First-principles data

Task: estimate the DFT (LDA) result for Ge$_{4}$As$_{3}$P (I4mm).
Answer: atomic volume 18.9 Å3/atom

Task: estimate the optB88-vdW result for β-WB (Cmcm) (ε_[001] = +1%, uniaxial) (remark: without LO-TO splitting).
Answer: highest Γ-point phonon frequency 600 cm⁻¹

Task: estimate the PET-OMat-S (machine-learned potential) result for LiNbIrIn (F$\bar{4}$3m).
Answer: polycrystalline longitudinal sound velocity 4.838 km/s, polycrystalline transverse sound velocity 2.550 km/s and θ$_{D}$^el 335.8 K

Q: What does MACE-MPA-0 (machine-learned potential) give for Na$_{2}$SrPbI$_{6}$ (R3)?
A: The arithmetic mean of the Voigt and Reuss shear moduli is 5.84 GPa, the E$_{Hill}$ is 15.48 GPa, the elastic stiffness coefficient c$_{11}$ is 21.21 GPa, the elastic stiffness coefficient c$_{12}$ is 10.93 GPa, the elastic stiffness coefficient c$_{13}$ is 11.53 GPa and the elastic stiffness coefficient c$_{33}$ is 22.66 GPa.

Task: estimate the DFT-PBEsol result for NiAl$_{2}$ (I4/mcm).
Answer: atomic volume 13.6 Å3/atom

Q: What does rMGGAC give for Tl$_{2}$BaSn$_{2}$Te$_{4}$ (C2/m) (ε_[010] = +3%, uniaxial)?
A: The calculated bandgap is 0.72 eV.

Task: estimate the DFT-PBEsol result for Rb$_{2}$AgAlI$_{6}$ (Fm$\bar{3}$m).
Answer: atomic volume 37.1 Å3/atom

Q: What does DFT-HSE06 give for SrCa$_{2}$F$_{6}$ (P$\bar{3}$1m) (+1.6% biaxial (0001) strain at constant perpendicular cell length)?
A: The calculated bandgap is 8.61 eV.

Task: estimate the DFT-HSE06 result for Ba$_{2}$TaO$_{4}$ (I4/mmm) (under 4 GPa pressure) (remark: without LO-TO splitting).
Answer: highest Γ-point phonon frequency 577 cm⁻¹

Q: What does DFT-r2SCAN give for CaPdAuZn (R3m)?
A: The (ρλ)_ab is 10.98 10⁻¹⁶ Ω m².

Task: estimate the DFT-r2SCAN result for LaSnN (P4/nmm) (on the lattice of LaSnO).
Answer: mean NN distance 2.602 angstrom and avg. NN distance at the N site (4 neighbors) 2.345 angstrom

Task: estimate the PET-OMat-S+D3(BJ) (machine-learned potential) result for tetragonal rutile SnO$_{2}$ (+0.75% equibiaxial strain in (100)).
Answer: E(ε) − E(0) 0.887 meV/atom and mean in-plane normal stress in the tension-positive convention 1.738 GPa

Experimentally, unstrained Al2O3 (θ, C2/m) has a band gap of 7.4 eV.
Task: estimate the DFT-PBEsol result for theta-Al$_{2}$O$_{3}$ (uniaxially strained by -1.5% along [010], zero transverse strain).
Answer: calculated bandgap 4.67 eV

Task: estimate the PBEsol+D3(BJ) result for MgCd$_{4}$SeTe$_{4}$ (R3m) (remark: doubtful: it includes the strain energy of another functional's geometry).
Answer: formation energy -0.39 eV atom⁻¹

Q: What does rVV10 give for YbIn2Sb2 (P-3m1) (on the lattice of YbCd2Sb2) (remark: 4f levels left out)?
A: The calculated bandgap is 0.00 eV.

Task: estimate the DFT-PBEsol result for Sr$_{3}$Ca$_{3}$Ga$_{4}$As$_{8}$ (C2).
Answer: polycrystalline longitudinal sound velocity 4.268 km/s, polycrystalline transverse sound velocity 2.408 km/s and θ$_{D}$^el 272.6 K